First-principles data

compound & space group & functional & result \\
\hline
Li2AcInS4 & I-42m & DFT-r2SCAN & Vzz(Li) 0.24 ×10²¹ V/m²; EFG asymmetry parameter η at the Li site 0.00; Li NQCC (absolute value) 0.237 MHz; highest Li NQR frequency 0.118 MHz; Vzz(In) 0.78 ×10²¹ V/m²; EFG asymmetry parameter η at the In site 0.00 \\
La3Mg2Pt2AuIn & Amm2 & DFT-r2SCAN & Vzz(Mg) 0.68 ×10²¹ V/m²; EFG asymmetry parameter η at the Mg site 0.15; Mg NQCC (absolute value) 3.28 MHz; highest Mg NQR frequency 0.979 MHz; Vzz(In) -2.97 ×10²¹ V/m²; EFG asymmetry parameter η at the In site 0.81 \\
MgAgZnAl2 & I4mm & DFT-r2SCAN & Vzz(Zn) -5.43 ×10²¹ V/m²; EFG asymmetry parameter η at the Zn site 0.00; Zn NQCC (absolute value) 16.0 MHz; highest Zn NQR frequency 4.80 MHz; Vzz(Al) -0.22 ×10²¹ V/m²; EFG asymmetry parameter η at the Al site 0.04 \\
KGe2SbBr8 & P-1 & r²SCAN+rVV10 & Vzz(K) -1.31 ×10²¹ V/m²; EFG asymmetry parameter η at the K site 0.54; K NQCC (absolute value) 1.91 MHz; highest K NQR frequency 0.998 MHz; Vzz(Ge) -8.27 ×10²¹ V/m²; EFG asymmetry parameter η at the Ge site 0.39 \\
C10H21Cl2N3OPt & P-1 & r²SCAN+rVV10 & Vzz(O) -14.0 ×10²¹ V/m²; EFG asymmetry parameter η at the O site 0.35; O NQCC (absolute value) 8.66 MHz; highest O NQR frequency 2.54 MHz \\
C2H8Br2CdN4S2 & Pnma & r²SCAN+rVV10 & Vzz(Cd) -12.2 ×10²¹ V/m²; EFG asymmetry parameter η at the Cd site 0.17; Vzz(C) 2.96 ×10²¹ V/m²; EFG asymmetry parameter η at the C site 0.21; Vzz(S) 20.7 ×10²¹ V/m²; EFG asymmetry parameter η at the S site 0.28 \\
Pt4Ge3Si & Pm & DFT-r2SCAN & Vzz(Si) -3.20 ×10²¹ V/m²; EFG asymmetry parameter η at the Si site 0.96 \\
C12H14Cl8N2Sb2 & P-1 & r²SCAN+rVV10 & Vzz(N) -1.79 ×10²¹ V/m²; EFG asymmetry parameter η at the N site 0.07; N NQCC (absolute value) 0.883 MHz; highest N NQR frequency 0.678 MHz; Vzz(Sb) -14.2 ×10²¹ V/m²; EFG asymmetry parameter η at the Sb site 0.16 \\